- TaNbC2 (space group R-3m), +1.2% biaxial strain in the (0001) plane: GGA-PBE density of states within about 0.2 eV of the Fermi level 0.339 states/eV per atom, mean Fermi velocity 7.345 10⁵ m/s, energy relative to the unstrained cell 6.040 meV/atom, mean in-plane stress, positive in tension 6.904 GPa